Computed values

When Nb3B4 [Immm] is calculated with r2SCAN+SOC + Boltzmann transport (remark: the same calculation in r2SCAN missed its lab check), the electrical resistivity due to phonon scattering at 673 K, current along a is 22.7 uOhm cm, the electron-phonon resistivity at 673 K along [010] is 29.6 uOhm cm, the ρ_c(673 K), phonon-limited is 32.3 uOhm cm and the ρ_ph,avg at 673 K (average over directions) is 27.6 uOhm cm.
When Ni2AuSn4 [R-3m] is calculated with RPBE + Boltzmann transport (remark: the same calculation in r2SCAN missed its lab check), the electrical resistivity due to phonon scattering at 673 K, current along a is 25.2 uOhm cm, the ρ_c(673 K), phonon-limited is 52.6 uOhm cm and the ρ_ph,avg at 673 K (average over directions) is 30.5 uOhm cm.